Calculated properties

PBEsol predicts that VCrRu2 [P4/mmm] has a density of 9.750 g/cm³, a mean distance to the nearest neighbour of 2.565 Å, a mean distance from V to its 8 nearest neighbours of 2.565 Å and a mean distance from Cr to its 8 nearest neighbours of 2.565 Å.

r2SCAN gives the Mn-Ga-Al compound MnGa₂Al₆ [P6̄2m] a density of 4.269 g/cm³, a mean distance to the nearest neighbour of 2.528 Å, a lattice constant a of 7.109 Å, a lattice constant c of 3.166 Å and a mean distance from the Mn site to its 9 nearest neighbours of 2.478 Å.

r2SCAN gives S5 Se2 Sn7 [R3̄m] a density of 5.396 g/cm³, a mean distance to the nearest neighbour of 2.923 Å, a lattice constant a of 4.151 Å, a lattice constant c of 71.10 Å and a mean distance from the Sn site to its 6 nearest neighbours of 2.935 Å.

HSE06 predicts that ordered CsSnBrCl₁.₅I₀.₅ [Amm2] has a density of 3.741 g/cm³, a mean distance to the nearest neighbour of 2.939 Å, a lattice constant a of 5.928 Å, a lattice constant b of 11.80 Å, a lattice constant c of 11.37 Å and a mean distance from Cl to its nearest neighbour of 2.617 Å.

r²SCAN+D3(BJ) gives BeTe [P4/nmm] a density of 4.792 g/cm³, a mean distance to the nearest neighbour of 2.476 Å, a lattice constant a of 3.901 Å, a lattice constant c of 6.222 Å and a mean distance from the Te site to its 4 nearest neighbours of 2.476 Å. Experiment gives BeTe (zincblende, F-43m) a density of 5.09 g/cm³ (calculated (X-ray) density).

HSE06 predicts that Ba3 F1 Ga1 O4 [I4/mcm] has a density of 6.122 g/cm³, a mean distance to the nearest neighbour of 2.242 Å, a lattice constant a of 7.228 Å, a lattice constant c of 11.73 Å and a mean distance from the Ga site to its 4 nearest neighbours of 1.867 Å.

r2SCAN predicts that Ca4Pd [Pm-3m] has a density of 2.408 g/cm³, a mean distance to the nearest neighbour of 3.079 Å, a lattice constant a of 5.687 Å and a mean distance from the Pd site to its 6 nearest neighbours of 2.844 Å.

r2SCAN predicts that the Pt-Cu-Zn compound Pt₂CuZn [Cmmm] has a density of 15.64 g/cm³, a mean distance to the nearest neighbour of 2.640 Å, a lattice constant a of 5.632 Å, a lattice constant b of 6.908 Å, a lattice constant c of 2.833 Å and a mean distance from the Cu site to its 12 nearest neighbours of 2.701 Å.

r2SCAN predicts that KLiTl2O2 [Cm] has a density of 6.267 g/cm³, a mean distance to the nearest neighbour of 2.228 Å, a lattice constant a of 13.43 Å, a lattice constant b of 3.437 Å, a lattice constant c of 5.765 Å and a β of the conventional cell of 104.1 °.

PBEsol gives As4 Hg1 S1 Sb4 [R3m] a density of 5.559 g/cm³, a mean distance to the nearest neighbour of 2.653 Å, a lattice constant a of 3.929 Å, a lattice constant c of 68.34 Å and a mean distance from the As site to its 4 nearest neighbours of 2.840 Å.

PBEsol gives Ge1 Pd5 Ru1 Si2 [Amm2] a density of 9.898 g/cm³, a mean distance to the nearest neighbour of 2.423 Å, a lattice constant a of 3.648 Å, a lattice constant b of 11.10 Å, a lattice constant c of 6.317 Å and a mean distance from the Ru site to its 4 nearest neighbours of 2.378 Å.

r2SCAN gives ordered Na₁.₅Li₀.₅Se [P4̄m2] a density of 2.693 g/cm³, a mean distance to the nearest neighbour of 2.845 Å, a lattice constant a of 4.670 Å, a lattice constant c of 6.612 Å and a mean distance from the Se site to its 8 nearest neighbours of 2.861 Å.